Computed values

Compound & Symmetry & System & Functional & Result \\
\hline
(10-10)-oriented 2H-AgNiO$_2$ surface & P6$_3$/mmc, no. 194 & AgO$_2$-terminated, with 2 Ni beneath & r²SCAN & outward relaxation of surface Ag atoms relative to the slab center -0.03 Å; outward relaxation of surface O atoms relative to the slab center -0.03 Å \\
(1 1 0)-oriented pyrochlore Lu$_2$Ti$_2$O$_7$ surface & Fd-3m, no. 227 & terminated by a half layer of LuTi, with 2 O beneath & r²SCAN & outward relaxation of surface Ti atoms relative to the slab center -0.12 Å; outward relaxation of surface Lu atoms relative to the slab center -0.15 Å \\
(0 1 0)-oriented orthorhombic KCaBr$_3$ surface & Pnma, no. 62 & terminated by a half layer of KBr, with Br beneath & r2SCAN+rVV10 & outward relaxation of surface K atoms relative to the slab center -0.25 Å; outward relaxation of surface Br atoms relative to the slab center 0.10 Å \\
(0 1 0)-oriented orthorhombic YVO$_4$ surface & Cmcm, no. 63 & terminated by a half layer of Y, with 2 O beneath & r²SCAN & outward relaxation of surface Y atoms relative to the slab center -0.98 Å \\
BiIn3Te2 & I4/mmm & (101) surface, ending in half a plane of In over Te, In and Bi & r2SCAN+rVV10 & outward relaxation of surface In atoms relative to the slab center -0.23 Å \\
(0 0 1)-oriented orthorhombic V$_2$SiO$_5$ surface & Fddd, no. 70 & terminated by a half layer of V, with 2 O beneath & r2SCAN+U & outward relaxation of surface V atoms relative to the slab center -0.52 Å \\
(0 0 1)-oriented Ruddlesden-Popper Sr$_3$Mn$_2$O$_7$ surface & - & O-terminated, with Sr beneath & r2SCAN+U & outward relaxation of surface O atoms relative to the slab center 0.00 Å \\
(1 0 0)-oriented cubic NaPrTe$_2$ surface & Fd-3m, no. 227 & NaPrTe$_2$-terminated, with NaPrTe$_2$ beneath & r2SCAN+rVV10 & outward relaxation of surface Pr atoms relative to the slab center -0.20 Å; outward relaxation of surface Na atoms relative to the slab center -0.03 Å \\
(1 1 2)-oriented tetragonal HfNiZn$_5$ surface & P4/mmm, no. 123 & terminated by 2 Zn, with HfNiZn beneath & r²SCAN & outward relaxation of surface Zn atoms relative to the slab center 0.05 Å \\
(10-11)-oriented Chevrel-phase BaMo$_6$S$_8$ surface & - & terminated by a half layer of Ba, with S beneath & r²SCAN & outward relaxation of surface Ba atoms relative to the slab center -0.40 Å \\
(0 0 1)-oriented tetragonal LaTi$_2$Ir$_2$ surface & I4/mmm, no. 139 & terminated by a half layer of La, with Ir beneath & r²SCAN & outward relaxation of surface La atoms relative to the slab center -0.23 Å \\
Zr3Si & P42/n & (110) surface, ending in 2 Zr over ZrSi & r²SCAN & outward relaxation of surface Zr atoms relative to the slab center -0.22 Å \\
(0 0 1)-oriented triclinic AgScCr$_2$O$_8$·2H$_2$O surface & P-1, no. 2 & terminated by a half layer of Ag, with O beneath & r²SCAN & outward relaxation of surface Ag atoms relative to the slab center 0.10 Å \\
InSbSe2 & R-3m & (10-11) surface, ending in half a plane of In over Se & r2SCAN+rVV10 & outward relaxation of surface In atoms relative to the slab center -0.04 Å \\
(1 0 1)-oriented monoclinic ordered Hg$_{0.2}$Cd$_{0.8}$O surface & C2/m, no. 12 & HgCd$_4$O$_5$-terminated, with HgCd$_4$O$_5$ beneath & r²SCAN & outward relaxation of surface O atoms relative to the slab center 0.00 Å; outward relaxation of surface Cd atoms relative to the slab center -0.04 Å; outward relaxation of surface Hg atoms relative to the slab center 0.09 Å \\
(10-11)-oriented trigonal Ca$_2$PtZn$_6$ surface & P-3m1, no. 164 & Ca-terminated, with Zn beneath & r²SCAN & outward relaxation of surface Ca atoms relative to the slab center -0.09 Å \\